Simulation summary

BaLi2Te2 (space group I4/mmm) by diffusion Monte Carlo on cohesion (with LDA's fixed nodes, against r2SCAN) => correction by diffusion Monte Carlo to the cohesive energy 0.12 eV per atom
ZnRu2W (space group Fm-3m), (110)-oriented surface by DFT-r2SCAN => surface energy 2.75 J/m2
Pb2AuSr2 (space group C2/m), (10-1)-oriented surface by DFT-r2SCAN => surface energy 0.63 J/m2
GaCo4Fe (space group P3m1) by DFT-r2SCAN => formation energy -0.14 eV/atom
Cr3RbS5 (space group C2/m) by DFT-r2SCAN => formation energy -1.18 eV/atom
Mg2ZnS3 (space group Cc) by r2SCAN+rVV10 => density 2.72 g/cm³, energy above competing phases 48 meV/atom, cohesive energy 3.82 eV/atom
cubic perovskite SrFeO3 (space group Pm-3m), species: O2 by DFT-r2SCAN => energy to give off O2 2.04 eV per molecule, mass that the first step gives off as O2 2.1 %
hexagonal antiperovskite Ba3SbN (space group P63/mmc) by r2SCAN+rVV10 => net magnetic moment 0.00 μB/atom